formula, symmetry, theory, mean atomic volume [A^3/atom]
Ti17Ru31Ge16, "I-43m, no. 217", r2SCAN, 13.8
CeY2Nb3O12, "C2/c, no. 15", r2SCAN, 12.7
HfSiAs, "P4/nmm, no. 129", r2SCAN, 17.6
ordered In0.75Al0.25P, "P-43m, no. 215", r²SCAN+rVV10, 24.1
ZrSn3O8, "P21212, no. 18", PBEsol, 12.1
ZnAl2GeN4, "I-4, no. 82", r2SCAN, 10.8
BiMg2AlO6, "R3, no. 146", HSE06, 10.7
Ba2NiPtO6, "P-3m1, no. 164", r²SCAN+U, 14.3
NbPd3Te, "Amm2, no. 38", r2SCAN, 19.4
Li8TlPb2BiO12, "C2, no. 5", r2SCAN, 10.9
Bi7AlGeSi7O28, "P1, no. 1", B3LYP, 13.8
Cu2Cd2O5, P42/m, r2SCAN, 11.7
Cu2AuSbSe4, I-42m, r²SCAN+rVV10, 23.6
Ag3TaSe4, "I-42m, no. 121", r²SCAN+rVV10, 26.3
In34WN36, "P3, no. 143", r2SCAN, 15.8
Ta4InB4, "Immm, no. 71", r2SCAN, 12.8